According to r²SCAN, Bi2TeO6 (space group Cmce, #64) (P = 3 GPa) has a directionally averaged hole effective mass (harmonic mean) of 2.914 m0 and a median of the energy distribution of optical transitions of 7.509 eV.
At the r2SCAN+D3(BJ) level, rhombohedral perovskite KNbO3 (-1.5% isotropic strain within the (11-20) plane) (remark: doubtful) shows a directionally averaged hole effective mass (harmonic mean) of 1.523 m0.